1. BCo$_{6}$Sn$_{2}$ (Fm$\bar{3}$m), (111)-oriented surface, thickness t = 4.3 Å: r2SCAN+rVV10 mean density of states in a window of roughly ±0.2 eV centred on E$_{F}$ 0.513 states/eV per atom, largest single-site spin moment (m$_{max}$) 1.653 μB